Computed values

| crystal | symmetry | case | functional | formation energy [eV/atom] |
|---|---|---|---|---|
| ZnPd4Si | Pnma, #62 | - | DFT-r2SCAN | -0.57 |
| Pt4Y3La2 | P21/c, #14 | - | DFT-r2SCAN | -1.22 |
| Sb7O6F9 | Aem2, #39 | - | DFT-r2SCAN | -1.96 |
| Rb3CO3F | R-3c, #167 | - | DFT-r2SCAN | -2.12 |
| ZrNiTe2 | Cmce, #64 | - | r²SCAN+rVV10 | -0.79 |
| Ga4CdSb4S | R3m, #160 | - | HSE06+D3 | -0.29 |
| ZnAg2GeTe4 | I-4, #82 | - | DFT-HSE06 | -0.28 |
| K3AuTe | Cmcm | - | DFT-r2SCAN | -0.83 |
| AlIr2Y2 | Immm, #71 | - | DFT-r2SCAN | -1.00 |
| Al2Cr3C | P4132, #213 | no spin | DFT-r2SCAN | 0.05 |
| Nb3Ga | P42/n | - | DFT-PBEsol | -0.16 |
| Lu12Y11NbO26(O2)11 | P1 | - | DFT-r2SCAN | -3.19 |
| TiHf12N7F | P1, #1 | no spin | DFT-r2SCAN | -1.40 |
| BiPb2Sr | P4/mmm, #123 | - | r²SCAN+rVV10 | -0.48 |
| glaserite-type V2ScK3O8 | - | - | DFT-r2SCAN | -2.79 |
| Hg2InBi5 | Cm | - | r²SCAN+rVV10 | 0.11 |